First-principles data

formula & case & theory & d$_{min}$(O–Ir), adsorbate O to surface Ir [Å] \\
\hline
O* on Ir(111) with 3.9 pre-adsorbed CO* per nm² & slab cell with a surface area of 1.03 nm² & rev-vdW-DF2 & 2.06 \\